Computed values

When orthorhombic LiSbOS (space group Pca2₁) is calculated with r2SCAN+rVV10, the electron effective mass is 0.43 m_e.

We ran r²SCAN on orthorhombic Na₂LiVO₄ (space group Pmn2₁) and found that its electron effective mass is 20.00 m_e.

When cubic Ca₆Ge₂NF (space group Fm-3m) is calculated with r²SCAN, the electron effective mass is 0.16 m_e.

When monoclinic NiB₂S₄O₁₆ (space group C2/c) is calculated with r2SCAN+U, the electron effective mass is 8.10 m_e.

When barytocalcite barium calcium carbonate is calculated with r²SCAN, the electron effective mass is 1.70 m_e.

We ran r2SCAN+rVV10 on CsRbBeCl4 (space group P21/m) and found that its electron effective mass is 0.41 m_e.

We ran r²SCAN on rhombohedral BaPb(BO₃)₂ (space group R-3) and found that its electron effective mass is 0.97 m_e.

When orthorhombic NH₄BF₄ is calculated with r2SCAN+rVV10, the electron effective mass is 0.60 m_e.

When monoclinic GeH₂I₂ (space group C2/m) is calculated with r2SCAN+rVV10, the electron effective mass is 0.38 m_e.

When half-Heusler TbPtSb is calculated with r²SCAN, the electron effective mass is 0.08 m_e.

When monoclinic Fe₂Ta₂O₇ (space group C2/m) is calculated with r2SCAN+U, the electron effective mass is 2.30 m_e.

We ran r2SCAN+rVV10 on USCl3 (space group Imma) and found that its electron effective mass is 30.00 m_e.

We ran r2SCAN+rVV10 on monoclinic CH₇N₃O₄S (space group P2₁/c) and found that its electron effective mass is 3.00 m_e.

When tetragonal K₂LiReO₄ (space group I-4) is calculated with r²SCAN, the electron effective mass is 7.10 m_e.

We ran r²SCAN on KNiNpS3 (space group Cmcm) and found that its electron effective mass is 8.20 m_e.

We ran r2SCAN+rVV10 on tetragonal AgIn₅Te₈ (space group P-42m) and found that its electron effective mass is 0.13 m_e.